DFT results

| crystal | symmetry | system | theory | result |
|---|---|---|---|---|
| ordered Mg0.75Cd0.25Te | No. 215 | Ta_{Mg}, an ordered alloy | HSE06 | nearest-neighbor Ta-Te distance (charge state +3) 2.63 Å; displacement of Ta from the lattice site in charge state +3 0.02 Å; nearest-neighbor Ta-Te distance (charge state +2) 2.68 Å; displacement of Ta from the lattice site in charge state +2 0.01 Å; nearest-neighbor Ta-Te distance (charge state +1) 2.74 Å; displacement of Ta from the lattice site in charge state +1 0.01 Å |
| Bi3SbTe6 | No. 166 | Ta_{i}, an ordered alloy | DD-RSH-CAM | nearest-neighbor Ta-Te distance (charge state +5) 2.68 Å; nearest-neighbor Ta-Te distance (charge state +3) 2.69 Å; nearest-neighbor Ta-Te distance (charge state +2) 2.76 Å; nearest-neighbor Ta-Sb distance (charge state +1) 2.74 Å |